Simulation summary

formula  symmetry  case  theory  calculated Eg^dir [eV]  expt.
PbCd2ZnSe4(010) surface  Cm, #8  4.2 Å thick film  HSEsol  3.190  -
CdZn2S2Se(10-10) surface  P6_3mc, #186  10.3 Å thick film  HSEsol  2.571  -
Rh2O3(II)-type gallium oxide(100) surface  -  11.0 Å thick film  HISS  5.114  bulk Ga2O3 (β, C2/m): smallest direct gap = 4.9 eV (ARPES)
Hg3Zn2SeTe4(010) surface  Imm2, #44  8.9 Å thick film  HISS  1.732  -
molybdenum dichloride dioxide (MoO2Cl2)  Cc, #9  2D sheet, number of layers: 2  TASK  2.849  -
silver metaborate (AgBO2)  C2/c, #15  -  HSE  3.265  -
zinc-blende ZnPo(110) surface  -  20.0 Å thick film  HSE  0.978  -
SnF3  Fm-3m  (001) surface, 4.3 Å film  HSEsol  4.694  -
Al2AsBi(110) surface  I-42d, #122  4.3 Å thick film  rev-vdW-DF2  1.708  -
aluminum selenide (Al2Se3)  P3m1, #156  2D sheet, number of layers: 2  HSE06+D3(BJ)  0.628  bulk Al2Se3 (defect wurtzite, P63mc): band gap = 3.1 eV (300 K)
ordered GaSe0.5S0.5  P-3m1, #164  -  rVV10  1.182  -
MgCdS2  Pmmn  (010) surface, 10.6 Å film  HSE  2.493  -